Simulation summary

HSE06 predicts that a (001) film of NiHfAs2 (about 13 Å thick (on the ordered crystal's own axes), with Sb for the outermost As) has a calculated bandgap of 0.0 eV.
HSE06 gives a (010) slab of Ga2CaSr (slab thickness of about 8 Å, surface indexed in the ordered cell) a calculated bandgap of 0.0 eV.
HSE06 predicts that Pt5Rh5Nb2 (C2/m, No. 12) has a calculated bandgap of 0.0 eV.
r²SCAN gives a (110) slab of L10 IrTa (4.0 Å thin film) a calculated bandgap of 0.0 eV.
PBEsol gives a (100) slab of AuCuCs2Br6 (I4/mmm, No. 139) (15.1 Å thin film) a calculated bandgap of 0.8 eV.
optB88-vdW predicts that Zn5S3Se2 (C2, No. 5) has a calculated bandgap of 1.8 eV.
HSE12 predicts that a (10-10) slab of SnIrLu (P-62m, No. 189) (19.3 Å thin film) has a calculated bandgap of 0.0 eV.
HISS gives the (110) surface of Pb3SnSe3Te (P4mm) (6.3 Å film) a calculated bandgap of 1.3 eV.
HSE06 predicts that a (101) slab of In5YLa4 (P4/mmm, No. 123) (11.2 Å thin film) has a calculated bandgap of 0.0 eV.
HSE12s predicts that a (100) slab of Fe2Na2OSe2 (I4/mmm, No. 139) (8.0 Å thin film) (remark: doubtful) has a calculated bandgap of 1.4 eV.
r²SCAN gives the (111) surface of Sr2Ca6Ir (Fm-3m) (6.5 Å film) a calculated bandgap of 0.0 eV.
PBEsol gives a (100) slab of GaAgMg2Ba (I4mm, No. 107) (7.0 Å thin film) a calculated bandgap of 0.0 eV.
HISS gives a (100) slab of Au2Zr (I4/mmm, No. 139) (8.9 Å thin film) a calculated bandgap of 0.0 eV.
r2SCANh gives Ta2ScYN4O2 (Cm, No. 8) a calculated bandgap of 2.0 eV.
HSE06 predicts that a (101) slab of Ta2La2O5Se2 (I4/mmm, No. 139) (4.0 Å thin film) has a calculated bandgap of 0.0 eV.
HSE06 predicts that MgLi2SiSTe3 (Cm) has a calculated bandgap of 2.2 eV.